## (001) GeSi5W3 surface [C2], 19.9 Å film
GGA-PBEsol results
work function Φ: 4.41 eV

## Mg2SSe6Si [R3], atomically thin sheet, 3 layers
DFT-LDA results
remark: doubtful
work function Φ: 5.35 eV

## Ba2O6TiZr [P4mm], O_i^0 defect, 30-atom cell, from the pure elements
GGA-PBEsol results
formation energy: 1.23 eV

## C3NTi4 [Pm-3m], Cl_C defect, 1 in 12
vdW-DF results
remark: doubtful: it includes the strain energy of another functional's geometry
substitutional energy: 1.22 eV